Calculated properties

[RPBE] N diffusion along the Σ11 (113)[1-10] symmetric tilt grain boundary in bcc Mo (remark: the same calculation in r2SCAN missed its lab check): energy of substitutional N above the most favourable N configuration there = 1.01 eV, interstitial nitrogen energy relative to the most stable nitrogen state there = 0.00 eV
[PBEsol] N diffusion along the coincidence interface of Mo(110) with β-Si3N4(0001), matched at 15:2 surface cells, rotated by 19.5°, Si3N4 strained by 3.6% and 1.5% (remark: the same calculation in r2SCAN missed its lab check; an idealized interface): energy of substitutional N above the most favourable N configuration there = 1.24 eV, interstitial nitrogen energy relative to the most stable nitrogen state there = 0.00 eV
[RPBE] N diffusion along the Σ7 (21-30)[0001] symmetric tilt grain boundary in hcp Ru (remark: the same calculation in r2SCAN missed its lab check): energy of substitutional N above the most favourable N configuration there = 0.76 eV, interstitial nitrogen energy relative to the most stable nitrogen state there = 0.00 eV